Calculated properties

Q: What does DFT-HSE06 give for TiZrGe2O8 (I-4, No. 82) (-1.2% (001) biaxial strain)?
A: The unit cell dimension a is 4.712 Å, the lattice parameter c is 10.55 Å, the D_calc is 5.846 g/cc, the mean nearest-neighbor separation is 1.806 Å, the minimum first-shell coordination distance d_min of Zr is 2.074 Å and the longest Zr–X distance (X = first-shell neighbor) is 2.293 Å.

Task: estimate the DFT-r2SCAN result for TiTaNbHfC4 (P-1, No. 2) (-2.4% (100) biaxial strain).
Answer: unit cell dimension a 5.538 Å, b lattice parameter 6.182 Å, lattice parameter c 6.182 Å, D_calc 10.49 g/cc, mean nearest-neighbor separation 2.195 Å and minimum first-shell coordination distance d_min of Hf 2.243 Å

Task: estimate the DFT-HSE06 result for AlTlPo2 (I4/mcm, No. 140).
Answer: unit cell dimension a 8.785 Å, lattice parameter c 6.990 Å, D_calc 7.995 g/cc, mean nearest-neighbor separation 2.931 Å, minimum first-shell coordination distance d_min of Tl 3.495 Å and longest Tl–X distance (X = first-shell neighbor) 3.699 Å

Task: estimate the DFT-r2SCAN result for Pd5Cu (Cmmm).
Answer: unit cell dimension a 3.866 Å, b lattice parameter 11.64 Å, lattice parameter c 3.854 Å, D_calc 11.41 g/cc, mean nearest-neighbor separation 2.705 Å and minimum first-shell coordination distance d_min of Cu 2.704 Å

Q: What does DFT-r2SCAN give for In2Pt12ZrHf (I4/mmm, No. 139) (+3% (110) biaxial strain)?
A: The unit cell dimension a is 5.674 Å, the lattice parameter c is 16.48 Å, the D_calc is 17.82 g/cc, the mean nearest-neighbor separation is 2.803 Å, the minimum first-shell coordination distance d_min of In is 2.837 Å and the longest In–X distance (X = first-shell neighbor) is 2.959 Å.

Task: estimate the rVV10 result for PtSn2VSe8 (P3m1, No. 156) (+0.8% uniaxial deformation along [0001]).
Answer: unit cell dimension a 3.816 Å, lattice parameter c 23.23 Å, D_calc 6.321 g/cc, mean nearest-neighbor separation 2.667 Å, minimum first-shell coordination distance d_min of V 2.588 Å and longest V–X distance (X = first-shell neighbor) 2.614 Å

Task: estimate the DFT-r2SCAN result for Sn7Ge7Si2 (P3m1, No. 156).
Answer: unit cell dimension a 4.266 Å, lattice parameter c 28.02 Å, D_calc 5.249 g/cc and mean nearest-neighbor separation 2.550 Å

Q: What does DFT-r2SCAN give for Mo2NbSiC4 (P3m1, No. 156) (P3m1 atomic arrangement with 40% mixed pairs)?
A: The unit cell dimension a is 3.218 Å, the lattice parameter c is 11.19 Å, the D_calc is 5.971 g/cc and the mean nearest-neighbor separation is 1.964 Å.

Q: What does DFT-r2SCAN give for Ga3ScN2As2 (Cm, No. 8) (at 3 GPa)?
A: The unit cell dimension a is 12.55 Å, the b lattice parameter is 3.837 Å, the lattice parameter c is 6.222 Å, the D_calc is 5.385 g/cc, the mean nearest-neighbor separation is 2.101 Å and the ⟨dNN⟩ (Sc site, 2-fold coordination) is 2.075 Å.

Q: What does DFT-HSE06 give for Cs2PdF3Br (Amm2) (-1.5% biaxial strain in the (001) plane)?
A: The unit cell dimension a is 4.106 Å, the b lattice parameter is 10.54 Å, the lattice parameter c is 8.736 Å, the D_calc is 4.470 g/cc, the mean nearest-neighbor separation is 2.345 Å and the minimum first-shell coordination distance d_min of Pd is 1.969 Å.

Q: What does DFT-r2SCAN give for MnCu5As (P4/mmm) (at 10 GPa)?
A: The unit cell dimension a is 3.645 Å, the lattice parameter c is 6.714 Å, the D_calc is 8.332 g/cc, the mean nearest-neighbor separation is 2.448 Å, the minimum first-shell coordination distance d_min of As is 2.407 Å and the longest As–X distance (X = first-shell neighbor) is 2.407 Å.

Task: estimate the DFT-r2SCAN result for AgRu2Al3In (Amm2) (+2.4% biaxial strain in the (001) plane).
Answer: unit cell dimension a 4.747 Å, b lattice parameter 4.741 Å, lattice parameter c 19.66 Å, D_calc 7.591 g/cc, mean nearest-neighbor separation 2.641 Å and minimum first-shell coordination distance d_min of Ag 2.703 Å